Task: estimate the HSE06 result for GdNi2P2 [#139] (remark: doubtful: it includes the strain energy of another functional's geometry).
Answer: heat of formation -1.10 eV/atom